Compound	Case	Method	Remark	Result
uncovered (110) surface of SnO2 with the rutile structure	ordered monolayer of the carboxylic acid C9H18O2 (R-COOH → RCOO* + H*, R = octyl, H* on a surface anion)	rev-vdW-DF2	not checked against measurements; sensitive to the slab's thickness; a small difference, which magnifies errors	ΔE per added molecule (2.33 → 3.11 molecules/nm², ΔE < 0 favorable) -2.5 eV
uncovered (110) surface of GeO2 with the rutile structure	ordered monolayer of the sulfonic acid C8H18O3S (R-SO3H → RSO3* + H*, R = octyl, H* on a surface anion)	rev-vdW-DF2	not checked against measurements; sensitive to the slab's thickness; a small difference, which magnifies errors	ΔE per added molecule (2.80 → 3.74 molecules/nm², ΔE < 0 favorable) -1.5 eV
Ta(110) (clean surface)	ordered monolayer of the phosphonic acid C8H19O3P (R-PO(OH)2 → RPO3* + H2, R = octyl)	r2SCAN+rVV10 on rev-vdW-DF2 geometries	not checked against measurements; a small difference, which magnifies errors	ΔE per added molecule (3.72 → 4.35 molecules/nm², ΔE < 0 favorable) -3.0 eV; ΔE per added molecule (4.35 → 5.21 molecules/nm², ΔE < 0 favorable) -3.5 eV
hydroxylated alpha-Al2O3(1-102), 4.1 terminal OH nm⁻² and 4.1 bridging OH nm⁻²	ordered monolayer of the aminosilane C8H21NSi (O-H* + R-SiMe2(NMe2) → O-SiMe2R* + HNMe2, R = butyl)	rev-vdW-DF2	not checked against measurements; a small difference, which magnifies errors	ΔE per added molecule (2.05 → 2.74 molecules/nm², ΔE < 0 favorable) -0.7 eV
pristine NiAl(110)	ordered monolayer of the thiol C6H5F9S (R-SH → RS* + ½ H2, R = 1H,1H,2H,2H-perfluorohexyl)	BEEF-vdW on rev-vdW-DF2 geometries	not checked against measurements; a small difference, which magnifies errors	ΔE per added molecule (2.47 → 2.89 molecules/nm², ΔE < 0 favorable) -1.4 eV; ΔE per added molecule (2.89 → 3.46 molecules/nm², ΔE < 0 favorable) -1.5 eV
Al(111) (clean surface)	ordered monolayer of the amine C10H6F17N (R-NH2 → RNH2*, R = 1H,1H,2H,2H-perfluorodecyl)	rev-vdW-DF2	not checked against measurements; a thicker slab binds a little more weakly; a small difference, which magnifies errors	ΔE per added molecule (2.42 → 2.90 molecules/nm², ΔE < 0 favorable) -0.8 eV; ΔE per added molecule (2.90 → 3.63 molecules/nm², ΔE < 0 favorable) -1.6 eV
bare TiC(100)	ordered monolayer of the thiol C8H18S (R-SH → RS* + ½ H2, R = octyl)	BEEF-vdW on rev-vdW-DF2 geometries	not checked against measurements; a small difference, which magnifies errors	ΔE per added molecule (3.57 → 4.29 molecules/nm², ΔE < 0 favorable) 0.4 eV; ΔE per added molecule (4.29 → 5.36 molecules/nm², ΔE < 0 favorable) -0.7 eV
clean wz-ZnO(10-10) surface	ordered monolayer of the sulfonic acid C8H18O3S (R-SO3H → RSO3* + H*, R = octyl, H* on a surface anion)	r2SCAN+rVV10 on rev-vdW-DF2 geometries	not checked against measurements; a small difference, which magnifies errors	ΔE per added molecule (2.39 → 2.98 molecules/nm², ΔE < 0 favorable) -4.0 eV; ΔE per added molecule (2.98 → 3.98 molecules/nm², ΔE < 0 favorable) -2.6 eV